Task: estimate the DFT (r2SCAN) result for monoclinic ordered AlAs₀.₅Sb₀.₅ (Pm).
Answer: lattice constant a 7.260 Å, lattice constant b 4.195 Å, lattice constant c 10.28 Å and β of the conventional cell 90.04 °

Q: What does DFT (r2SCAN) give for Cl on the F site in cubic Fr₂NaRhF₆ (Fm3̄m) (on 1 of 18 sublattice sites)?
A: The lattice constant a is 9.002 Å, the mean distance from the doped site to its nearest neighbour is 2.293 Å and the change in volume per atom is 4.747 %.

Q: What does DFT (r2SCAN) give for V3C (Cmcm)?
A: The lattice constant a is 2.978 Å, the lattice constant b is 8.471 Å and the lattice constant c is 6.799 Å.

Task: estimate the DFT (r2SCAN) result for orthorhombic ZrIrAs (Imm2).
Answer: lattice constant a 4.143 Å, lattice constant b 6.955 Å, lattice constant c 7.250 Å, density 11.39 g/cm³, mean distance to the nearest neighbour 2.569 Å and shortest distance between two atoms 2.425 Å

Task: estimate the DFT (r2SCAN) result for In on the Si site (8-fold site) in hexagonal BaPd₆Si₄ (P6̄m2) (on 1 of 12 sublattice sites).
Answer: lattice constant a 7.163 Å, lattice constant c 4.110 Å, mean distance from the doped site to its 8 nearest neighbours 2.755 Å and change in volume per atom 1.974 %

Task: estimate the hybrid DFT (HSE06) result for Pb substituting for Cd in CdSiP2 (I-42d) (1 in 10).
Answer: lattice constant a 5.755 Å, lattice constant c 10.42 Å, mean distance from the doped site to its 4 nearest neighbours 2.798 Å and change in volume per atom 1.536 %

Task: estimate the DFT (r2SCAN) result for K on the Na site in hexagonal Na₂LiAu₃ (P6₃/mmc) (on 1 of 12 sublattice sites).
Answer: lattice constant a 5.574 Å, lattice constant c 8.709 Å, mean distance from the doped site to its 16 nearest neighbours 3.310 Å and change in volume per atom 1.538 %

Task: estimate the rVV10 result for As on the S site (site 3 of 5) in monoclinic ordered Ge₂Sb₂S₂.₅Te₂.₅ (Cm) (with 10% arsenic).
Answer: lattice constant a 35.33 Å, lattice constant b 4.117 Å, lattice constant c 7.080 Å, mean distance from the doped site to its 3 nearest neighbours 2.612 Å and change in volume per atom 0.454 %

Q: What does DFT (r2SCAN) give for monoclinic Cd₂HgS₃ (Cc)?
A: The lattice constant a is 7.218 Å, the lattice constant b is 12.50 Å and the lattice constant c is 7.224 Å.

Task: estimate the DFT (r2SCAN) result for vanadium on the Ge site in kesterite-type Cu₂ZnGeTe₄ (on 1 of 4 sublattice sites).
Answer: lattice constant a 6.003 Å, lattice constant c 12.07 Å, mean distance from the doped site to its 4 nearest neighbours 2.640 Å and change in volume per atom -0.073 %

Q: What does DFT (r2SCAN) give for Ta on the Hf site (6-fold site) in tetragonal Hf₃Ge₂ (P4/mbm) (with 4.17% tantalum)?
A: The lattice constant a is 7.106 Å, the lattice constant c is 3.688 Å, the mean distance from the doped site to its 6 nearest neighbours is 2.774 Å and the change in volume per atom is -0.663 %.

Q: What does DFT (r2SCAN) give for monoclinic Ge₇SSe₂Te₄ (Cm)?
A: The lattice constant a is 7.705 Å, the lattice constant b is 4.063 Å and the lattice constant c is 23.46 Å.